Computed values

crystal, space group, system, theory, remark, result
tungsten disilicide (WSi2), -, "ledge along [001] on the (110)-oriented surface, C11b structure, unreconstructed, monolayer-high step", r²SCAN+rVV10 on rescaled PBEsol geometries, this method missed its lab check, step formation energy per length (extrapolated to an isolated step from terraces 4.5 to 11.3 Å wide) 132.4 meV/Å
a free-standing (010) film of 6 cation layers cut from polar orthorhombic (Pca21) ZrO2, -, "polar axis c, 2×1 cell, bare, doped with 1 Ti for Zr per 54 Å² cell, dopants in the outermost cation layer", r²SCAN+rVV10, not checked against measurements, solution energy (taking up rutile TiO2 and giving off monoclinic ZrO2) -0.506 eV per Ti; change on doping in the vacuum-level step (face near the dopants minus far face) -0.13 eV
clean CoSi2(111) surface with Si–Co–Si trilayer termination, -, "N atom (in C8H24N4Ta; bonded to 2 C and Ta; one of 3 alike) of reacted Ta(NMe2)5 (split into C8H24N4Ta (on Co and Si) and C2H6N (on Si)), at a coverage of 0.91/nm²", RPBE ΔSCF on r²SCAN+rVV10 geometries, not checked against measurements; other products may be lower, "core-level N 1s binding-energy shift (relative to N bonded to 2 C and Ta in gaseous Ta(NMe2)5, a mean over 5 such atoms, after adding the adsorbate-free surface's work function) 0.26 eV"
amorphous Si3N4 with 4.3 F and 4.3 NH per nm², -, "C atom (bonded to 3 H and O) of intact adsorbed MeOH, coverage 0.86 per nm²", r²SCAN ΔSCF on r²SCAN+rVV10 geometries, "its lab check passed, but had no case like this; one small patch, and a learned potential made the glass; the surface is metastable, as it has a lower form", "core-level C 1s binding energy (from the vacuum level of the adsorbate-free surface, calibrated to one measured line) 292.19 eV"
thermal ALD cycle RuH2(PF3)4/purge/O3/purge/H2/purge for Ru growth on Ru(0001), -, "doses: 10 Pa for 2 s then 100 Pa for 10 s then 100 Pa for 10 s, with 5 s purges", a mean-field microkinetic model on optB88-vdW//rev-vdW-DF2 (worse than guessing on published processes), "this model missed its lab check; unlimited, CVD-like growth from an endless supply of gas", net Ru growth per cycle (200 °C) 0.31 atoms/nm²; net Ru growth per cycle (300 °C) 0.67 atoms/nm²
bixbyite indium oxide, No. 206, "point defect Cd_{In}, 1 × 10²⁰ cm⁻³ defects in the -1 charge state on C2 indium sites, relaxation time approximation at 300 K, excluding phonon scattering by free carriers", HSE06 (partly with r²SCAN force constants) + T-matrix and Boltzmann transport, the same calculation in r2SCAN missed its lab check on dopants that give free carriers; the defect's scattering is probably a little low, phonon frequency (below which 50% of the heat is carried) 1.5 THz; phonon mean free path (below which 50% of the heat is carried) 130 nm
amorphous 2:1:3 indium-gallium-zinc oxide, -, "O atom (bonded to 2 In and 1 Ga; 3.23 Å from the defect) at interstitial H (charge -1; as H on metal; nearest metals In at 1.8 Å, Ga at 1.9 Å, Zn at 2.5 Å, Zn at 3.2 Å and In at 3.3 Å)", r²SCAN, "not checked against measurements; a learned potential made the glass; usually not the lowest form at this charge; includes a lasting rearrangement of the glass; without the cell's charged background, about 0.2 eV higher per unit of positive charge; with the core hole its sign may differ", initial-state O 1s binding-energy shift (relative to its element's mean in the defect-free film) -0.42 eV; initial-state O 1s binding-energy shift (relative to the same atom without the defect) -0.03 eV
amorphous 4:1:1 indium-gallium-zinc oxide, -, "O atom (bonded to 2 In and 1 Ga at 1.86 to 2.08 Å), defect-free quenched configuration #6", r²SCAN with semicore states, such values missed their lab check; a learned potential made the glass, quadrupole coupling C_Q of ¹⁷O 5.57 MHz
α-cristobalite SiO2(101) surface with 4.9 single silanol groups per nm², -, "band of the C-H stretch of CH bonded to two C and Ir (mixed with the antisymmetric C-H stretch of CH2 bonded to two C; 5 modes per cell) at the reacting site after the step O-H* + Ir(EtCp)(cod) → O-Ir(cod)* + EtCpH (cod = 1,5-cyclooctadiene), A_cell = 1.6 nm²", GGA-PBEsol, another conformer than in r2SCAN+rVV10; the product may have lower forms, mean length of the stretching bonds 1.102 Å
CdI2-type hafnium disulfide, -, point defect Br_{S}, r²SCAN+rVV10, -, Bader charge of the Br atom (defect charge +1) -0.63 e
an Al vacancy near the interface of pseudomorphic Al0.5Ga0.5N on GaN(0001), -, "6.0 Å into the Al0.5Ga0.5N from interface 2, the N face, (000-1), of GaN against Al0.5Ga0.5N, at a site bonded to 4 N, Fermi level at the VBM of GaN, against fcc Al", r²SCAN, one site in one model; not checked against measurements, formation energy (charge 0) 9.34 eV; formation energy (charge -1) 10.08 eV; formation energy (charge -2) 11.27 eV; formation energy (charge -3) 12.71 eV
amorphous oxide of In and Ga in the atomic ratio 1:1, -, "O atom (bonded to 3 In and 1 Ga; 2.99 Å from the defect) at interstitial H (charge +1; as a hydroxyl; nearest metals Ga at 2.5 Å, In at 2.6 Å, In at 2.9 Å, Ga at 3.1 Å and Ga at 3.2 Å)", r²SCAN, such values missed their lab check; a learned potential made the glass, quadrupole coupling C_Q of ¹⁷O -2.52 MHz; field-gradient asymmetry η 0.71
diamond-cubic Ge, Fd-3m, "Te on Ge's site, neutral, 1e20 defects/cm³", r²SCAN + T-matrix and Boltzmann transport, this method missed its lab check; sensitive to a small gap between the defect's levels, lattice thermal conductivity at 200 K 51.9 W/(m K); lattice thermal conductivity at 400 K 29.4 W/(m K); lattice thermal conductivity at 600 K 20.7 W/(m K)
reaction HfCpCl3(g) → 1/4 HfC(s) + 7/2 C(s) + 3/4 HfCl4(g) + 5/4 CH4(g), -, -, rev-vdW-DF2, "this method missed its lab check, putting depositions too far uphill", electronic reaction energy -1.41 eV; reaction free energy with each gas at 1 bar (200 °C) -1.97 eV; reaction free energy with each gas at 1 bar (300 °C) -2.07 eV; reaction free energy with each gas at 1 bar (400 °C) -2.16 eV
fluorinated rutile SnO2(110) surface with F coverage of 9.3 nm⁻², -, "reaction Sn(SCH3)3* + F* + CH3SH(g) → Sn(SCH3)4* + HF(g) at a top Sn atom (originally bonded to 5 O and 1 F), A = 1.29 nm² per surface cell", rev-vdW-DF2//r²SCAN+rVV10, not checked against measurements; a state may be metastable; sensitive to the slab's thickness, reaction energy of the ligand's uptake 1.00 eV
"initially bare Cu(110), then modified (added N: 11.2 per nm²)", -, "recoil ejection of N from the surface, kick along the outward normal to the N atom, which has 4 N-Cu bonds to the surface and is outermost, 0.72 nm² cell at 0 K", PBEsol on r²SCAN geometries, the same calculation in r2SCAN missed its lab check on differences between elements' cohesive energies, frozen-atom removal energy (to take neutral N far away with every atom frozen) 6.31 eV
HfSiO4, I41/amd, "N on O's site next to Ti on Hf's site, charge 0, spin 1/2, about Cs symmetry, nucleus: Si with 3 O at 1.62 to 1.63 Å and 1 N at 1.73 Å, 1.73 Å from the atom with the most spin", HSE, the isotropic part lacks core polarization, principal ²⁹Si hyperfine value (smallest in size) 31.1 MHz; principal ²⁹Si hyperfine value (middle in size) 31.6 MHz; principal ²⁹Si hyperfine value (largest in size) 34.8 MHz
reaction H2* → 2 H* on Al-terminated Al3Ta(110) precovered with 8.6 Cl per nm², -, lateral cell area: 1.4 nm², rev-vdW-DF2, this method missed its lab check on clean surfaces' barriers; the layer has a lower arrangement that the search missed; the surface itself rearranges; may include a further rebuilding of the surface; the saddle is mainly another motion than the bond's breaking, energy of the transition state relative to the gas-phase reactant 0.72 eV
gaseous Ti(vinyl)(NMe2)3, -, name: tris(dimethylamido)(vinyl)titanium, ωB97M-V//ωB97X-D3(BJ), -, change in the cation's energy on relaxing from the neutral's geometry (the cation is rearranged) -0.82 eV
"bare, unpassivated (111) Cu2O", -, "surface Cu atom (bonded to 2 O, and to Si of the adsorbate; 0.3 Å below the adsorbate-free surface's top heavy atom) beside reacted Si2H6 (split into SiH3 (on Cu and O) and SiH3 (on Cu)), at a coverage of 0.81/nm²", r²SCAN on r²SCAN+rVV10 geometries, "another termination may be more stable; the surface is metastable, as it has a lower form; includes a rearrangement of the slab; other products may be lower", "Bader charge of Cu (ground state) 0.46 e; Bader charge of Cu (with the core hole, counting its charge) 1.00 e"
corundum (alumina), -, "nearest-neighbor Zn_{Al}–Si_{Al} pair, charge +1, spin 1/2, about C1 symmetry, nucleus: O with 3 Al at 1.84 to 1.95 Å and 1 Zn at 1.92 Å, 2.7 Å from the atom with the most spin", HSE, -, net p spin on the atom (in its PAW sphere) 0.142 electrons
HZO (HfZrO4), No. 7, "nearest-neighbor V_{Hf}–W_{Hf} pair, polar orthorhombic phase, Hf and Zr in alternate (001) planes, charge -1, spin 1/2, about C1 symmetry, nucleus: O with 2 Zr at 2.15 to 2.28 Å, 2 Hf at 2.17 to 2.25 Å and 1 O at 2.23 Å, 2.23 Å from the atom with the most spin", HSE, this charge is never the stable one, net p spin on the atom (in its PAW sphere) 0.130 electrons
HfO2/SiO2/Si0.5Ge0.5(001) (channel strained to Si), -, "Si atom (bonded to 1 F at 1.60 Å, 1 O at 1.62 Å, 1 Si at 2.32 Å and 1 Ge at 2.37 Å; bonded to the added F; 0.5 Å into the Si0.5Ge0.5 from the Si0.5Ge0.5/SiO2 interface at the channel's lower face) at a Si dangling bond (backed by one Ge, one O and one Si) with added F (charge 0; 0.2 Å into the amorphous SiO2 from the Si0.5Ge0.5/SiO2 interface at the channel's lower face) in a stack", r²SCAN ΔSCF on HSE06 geometries, atoms' shifts narrowly missed their lab check; one small model of the interface; the alloy is an ordered stand-in; the frozen core made Si's shifts 12% too large in test molecules, core-level Si 2p binding-energy shift (relative to the mean line inside the Si0.5Ge0.5 without the defect) 1.88 eV
4H-silicon carbide, -, "nearest-neighbor F_{C}–As_{Si} pair, 4H polytype, charge +1, spin 1/2, on the hexagonal site of Si and the quasi-cubic site of C, about C1 symmetry, nucleus: C with 4 Si at 1.87 to 1.89 Å, 4.62 Å from the atom with the most spin", HSE, -, isotropic ¹³C hyperfine coupling a 21.5 MHz; axial ¹³C hyperfine coupling b (A∥ = a + 2b) 1.07 MHz; net spin on the atom (in its Voronoi cell) 0.013 electrons; net s spin on the atom (in its PAW sphere) 0.003 electrons; net p spin on the atom (in its PAW sphere) 0.005 electrons